Computed values

Within r²SCAN+rVV10, Ge substituting for Si (5-fold site) in La2Pt4SnSi3 (space group C222) (1 in 9) is found to have a density of states N(E) averaged over approximately E$_{F}$ ± 0.4 eV of 0.463 states/eV per atom.

A neutral titanium antisite on the niobium site (TiNb) in titanium niobium antimonide (TiNb$_{2}$Sb) (space group P4$_{2}$/mmc) (32 atoms per supercell) was studied in r²SCAN, where its density of states N(E) averaged over approximately E$_{F}$ ± 0.4 eV equals 1.044 states/eV per atom.

A neutral Si vacancy in V5Ga2Si (space group Fmmm) (32-atom cell) was studied in HSE, where its density of states N(E) averaged over approximately E$_{F}$ ± 0.4 eV equals 0.444 states/eV per atom.

Within r²SCAN, a neutral krypton interstitial defect (Kr$_{\mathrm{i}}$) in intermetallic Au$_{3}$Ag$_{12}$In (space group P4/mmm) (32 atoms per supercell) is found to have a density of states N(E) averaged over approximately E$_{F}$ ± 0.4 eV of 0.249 states/eV per atom.

Within GGA-PBEsol, ZrTiFe2H2 (space group C2/m) is found to have a density of states N(E) averaged over approximately E$_{F}$ ± 0.4 eV of 0.665 states/eV per atom, an arithmetic mean of the Voigt and Reuss shear moduli of 70.65 GPa, a Young's modulus (Voigt–Reuss–Hill average) of 187.9 GPa, a max. Γ phonon freq. (computed cell) of 1276 cm^-1, an enthalpy of mixing ΔH$_{mix}$ from the Pmma end members TiFeH and ZrFeH of 31.00 meV per atom and a ν (Hill average) of 0.330.

Within HSE, ordered BaIrAl$_{3.5}$In$_{0.5}$ (space group P2/m) (remark: doubtful) is found to have a density of states N(E) averaged over approximately E$_{F}$ ± 0.4 eV of 0.258 states/eV per atom.

intermetallic Cu$_{2}$PtNiAl$_{4}$ (space group P4/mmm) was studied in GGA-PBEsol, where its density of states N(E) averaged over approximately E$_{F}$ ± 0.4 eV equals 0.235 states/eV per atom, its arithmetic mean of the Voigt and Reuss shear moduli equals 56.89 GPa, its Young's modulus (Voigt–Reuss–Hill average) equals 152.8 GPa, its single-crystal elastic constant C11 equals 195.7 GPa, its single-crystal elastic constant C12 equals 145.3 GPa and its single-crystal elastic constant C13 equals 147.9 GPa.

A substitutional scandium impurity at the tantalum site (ScTa) in tantalum iron arsenide (TaFeAs) (space group Pnma) (substituted fraction x = 1/8) was studied in N12, where its density of states N(E) averaged over approximately E$_{F}$ ± 0.4 eV equals 0.640 states/eV per atom.

ordered W$_{0.25}$Mo$_{0.75}$P$_{1.5}$Sb$_{0.25}$As$_{0.25}$ (space group Cm) was studied in r²SCAN, where its density of states N(E) averaged over approximately E$_{F}$ ± 0.4 eV equals 0.194 states/eV per atom, its arithmetic mean of the Voigt and Reuss shear moduli equals 120.2 GPa, its Young's modulus (Voigt–Reuss–Hill average) equals 291.6 GPa, its enthalpy of mixing ΔH$_{mix}$ from the Cm end members WMo$_{3}$P$_{6}$As$_{2}$ and WMo$_{3}$P$_{6}$Sb$_{2}$ equals 2.717 meV per atom, its ν (Hill average) equals 0.212 and its polycrystalline longitudinal sound velocity equals 6.646 km/s.

Within HSE, a neutral platinum monovacancy (VPt) (12-fold site) in platinum indium germanide (Pt$_{5}$InGe) (space group P4/mmm) (28 atoms per supercell) is found to have a density of states N(E) averaged over approximately E$_{F}$ ± 0.4 eV of 0.300 states/eV per atom.

Within r²SCAN+rVV10, a neutral hafnium monovacancy (VHf) (site 2 of 2) in hafnium titanium carbide (Hf$_{2}$TiC$_{3}$) (space group P$\bar{3}$m1) (48 atoms per supercell) is found to have a density of states N(E) averaged over approximately E$_{F}$ ± 0.4 eV of 0.240 states/eV per atom.

Within MS1, a neutral silicon monovacancy (VSi) (site 2 of 3) in iron aluminum silicide (Fe$_{4}$AlSi$_{3}$) (space group P4/mmm) (32 atoms per supercell) is found to have a density of states N(E) averaged over approximately E$_{F}$ ± 0.4 eV of 0.707 states/eV per atom.

V substituting for Pt in Pt2Al3 (space group P-3m1) (1 in 18) was studied in rev-vdW-DF2, where its density of states N(E) averaged over approximately E$_{F}$ ± 0.4 eV equals 0.262 states/eV per atom, its spin polarization ratio near the Fermi energy equals 4.43 %, its net μ$_{spin}$ per cell equals 3.133 Bohr magnetons and its highest spin magnetic moment among all atomic sites equals 2.123 Bohr magnetons.

A neutral Ag vacancy (next to 10 Ag and 2 Al) in Ag7Al (space group C2/m) (32-atom cell) was studied in r²SCAN+D3(BJ), where its density of states N(E) averaged over approximately E$_{F}$ ± 0.4 eV equals 0.279 states/eV per atom.

Within r²SCAN, a neutral zirconium monovacancy (VZr) in intermetallic Zr$_{4}$FeCo (space group I422) (24 atoms per supercell) is found to have a density of states N(E) averaged over approximately E$_{F}$ ± 0.4 eV of 0.992 states/eV per atom.

Within r²SCAN, calcium copper oxide (CaCuO$_{2}$) (space group P4/mmm) is found to have a density of states N(E) averaged over approximately E$_{F}$ ± 0.4 eV of 0.172 states/eV per atom.

B27 TiSi was studied in rev-vdW-DF2, where its density of states N(E) averaged over approximately E$_{F}$ ± 0.4 eV equals 0.417 states/eV per atom.

Within GGA-PBEsol, a substitutional titanium impurity at the manganese site (TiMn) in MnFeIr$_{2}$Co$_{2}$Ga$_{2}$ (space group P$\bar{4}$m2) (substituted fraction x = 1/4) is found to have a density of states N(E) averaged over approximately E$_{F}$ ± 0.4 eV of 0.476 states/eV per atom, a spin polarization ratio near the Fermi energy of 11.66 %, a net μ$_{spin}$ per cell of 32.95 Bohr magnetons and a highest spin magnetic moment among all atomic sites of 3.205 Bohr magnetons.

Within vdW-DF3-opt1, a neutral gallium antisite on the platinum site (GaPt) (next to 2 Ga, 8 Pt and 2 Ti) in intermetallic TiPt$_{6}$Ga (space group P4/mmm) (32 atoms per supercell) is found to have a density of states N(E) averaged over approximately E$_{F}$ ± 0.4 eV of 0.367 states/eV per atom.

titanium molybdenum telluride (TiMo$_{3}$Te$_{8}$) (space group Pmm2) was studied in r²SCAN+rVV10, where its density of states N(E) averaged over approximately E$_{F}$ ± 0.4 eV equals 0.428 states/eV per atom.

Within HSE, palladium telluride (Pd$_{13}$Te$_{3}$) (space group Fd$\bar{3}$m) is found to have a density of states N(E) averaged over approximately E$_{F}$ ± 0.4 eV of 0.428 states/eV per atom.

Ir$_{8}$SeO$_{15}$ (space group R3) was studied in r²SCAN, where its density of states N(E) averaged over approximately E$_{F}$ ± 0.4 eV equals 0.564 states/eV per atom.

A neutral oxygen interstitial defect (O$_{\mathrm{i}}$) in intermetallic RuRh$_{3}$Al$_{4}$ (space group Pmmm) (32 atoms per supercell) was studied in r²SCAN, where its density of states N(E) averaged over approximately E$_{F}$ ± 0.4 eV equals 0.254 states/eV per atom.

Within MS-B86bl, rock-salt ScSe (space group Fm-3m) is found to have a density of states N(E) averaged over approximately E$_{F}$ ± 0.4 eV of 0.598 states/eV per atom.